First-principles data

- otherwise H-covered GaN(0001)-2×2 with N adatoms, reaction CH3* + H* → CH4(g) (recombinative desorption) at an adatom and the nearest rest atom (N-CH3 and Ga-H), 1.05 nm² cell: transition-state theory on RPBE//r²SCAN+rVV10 (remark: r2SCAN+rVV10 missed its lab check on barriers; a spin crossing wasn't calculated; its electronic state is in doubt) log₁₀ of the first-order rate constant for barrier crossing at 700 °C, in s⁻¹ -2.5, log₁₀ of the first-order rate constant for barrier crossing at 900 °C, in s⁻¹ 0.7, log₁₀ of the first-order rate constant for barrier crossing at 1100 °C, in s⁻¹ 3.0
- fluorinated α-Al2O3(0001) with 10.2 F/nm², reaction Al(OCH3)* + F* + CH3OH(g) → Al(OCH3)2* + HF(g) at a top Al atom (originally bonded to 3 F and 3 O), in a rebuilt form of the surface, 1.37 nm² cell: ωB97M-V//r²SCAN+rVV10 (remark: not checked against measurements; the starting site has a lower form; the surface has many rebuilt forms, and lower ones may exist) reaction energy for uptake of the ligand -0.19 eV
- a-SiO2 slab with 4.1 surface OH per nm², reaction APTES → C9H22NO3Si* + H* (by N-H scission, opening one of the surface's Si-O bonds; APTES = (3-aminopropyl)triethoxysilane), 1.45 nm² cell: rev-vdW-DF2//r²SCAN+rVV10 (remark: r2SCAN+rVV10 missed its lab check on barriers; a lower path may exist; one patch of a glass that a learned potential made; the slab has a lower form) energy barrier with respect to the adsorbed state 1.26 eV, TS energy relative to separated reactants -0.40 eV
- cubic diamond (carbon), substitutional Cu, charge 0, spin 3/2, about Td symmetry, nucleus: C with 4 C at 1.53 to 1.55 Å, 3.92 Å from the atom with the most spin, mean of 12 alike: r²SCAN on HSE06 geometries (remark: in a test radical the isotropic part was over 25% off the all-electron value) isotropic ¹³C hyperfine coupling constant 9.99 MHz, ¹³C anisotropic hyperfine parameter b (A∥ = a + 2b) 1.59 MHz
- an isolated pair of neutral Be and K atoms, lowest electronic state found, spin-unrestricted: scalar-relativistic ωB97M-V (remark: unlike r2SCAN's) N↑ − N↓ at 0.7 Å separation 1, N↑ − N↓ at 1.1 Å separation 1, N↑ − N↓ at 1.2 Å separation 1, N↑ − N↓ at 1.3 Å separation 1, N↑ − N↓ at 1.4 Å separation 1, N↑ − N↓ at 1.5 Å separation 1
- an adlayer of dmap on Al/Ni-terminated NiAl(110), 1.64 nm² cell, dmap: 1-dimethylamino-2-propoxide: rev-vdW-DF2 eΦ at an adsorbate coverage of 0.6 per nm² 3.79 eV, mean atoms-in-molecules (Bader) net charge per adsorbate at 0.6 per square nanometre -0.94 e, eΦ at an adsorbate coverage of 1.2 per nm² 3.12 eV, mean atoms-in-molecules (Bader) net charge per adsorbate at 1.2 per square nanometre -0.93 e, eΦ at an adsorbate coverage of 1.8 per nm² 2.86 eV, mean atoms-in-molecules (Bader) net charge per adsorbate at 1.8 per square nanometre -0.97 e
- freestanding 1T-PtSe2 monolayer with one Se vacancy: dielectric-dependent range-separated hybrid r²SCAN most stable charge state for EF at midgap 0.00 e, maximum stable defect charge q_max 1 e, most negative stable charge state -1 e
- gas-phase ligand exchange between Ir(acac)(CO)2 and SiH2Cl2 forming IrH(CO)2 and SiHCl2OC(CH3)(CHC(CH3)(O)), acac: acetylacetonate: PBE0-D3(BJ)//ωB97X-D3(BJ) (remark: not checked against measurements; the saddle lies below the separated products) enthalpy barrier at 298 K with respect to the free reactants on the singlet potential energy surface 84.1 kJ mol⁻¹
- isolated neutral Ga–Tc atom pair, lowest electronic state found, head-on collision, by centre-of-mass energy: scalar-relativistic CCSD(T) (remark: not checked against measurements) closest-approach distance at 1000 eV 0.614 Å, closest-approach distance at 3000 eV 0.4403 Å
- CH3O/Rh(211), 1.07 nm² cell: optB88-vdW//rev-vdW-DF2 (remark: the surface itself rearranges; may be far too high, as forms that rebuild the surface were set aside) ΔEf per adsorbate at θ = 14.1 nm⁻² (ref. CH4(g), H2O(g), H2(g)) 1.66 eV
- a shorted capacitor of wurtzite Al0.67Sc0.33N (0001) between Ti-ended TiN(111) electrodes, 8 cation planes thick, ordered alloy with zigzag chains of the rarer cation, rock-salt TiN strained to fit the film, abrupt single-domain model, with 1/3 N removed for each outermost cation at its top interface, polarized away from the top interface: LDA on r²SCAN+rVV10 geometries (remark: not checked against measurements; the electrode is strained by up to 5.6%; includes any change in the interface's reconstruction) energy change from the stoichiometric interface (relative to N2 at 0 K, uncorrected) 3.54 eV per N removed
- reaction of adsorbed Ta(NH)F4 with adsorbed H to form adsorbed Ta(NH)F3 and HF on the N-terminated (10-11) surface of ε-TaN: harmonic transition-state theory on RPBE//rev-vdW-DF2 (remark: only an estimate, as no saddle converged; a reactant or product has no intact minimum) log10 of the site-normalized forward rate constant in s⁻¹ at unit coverages, 200 °C -14.1, log10 of the site-normalized forward rate constant in s⁻¹ at unit coverages, 300 °C -9.2, log10 of the site-normalized forward rate constant in s⁻¹ at unit coverages, 400 °C -5.7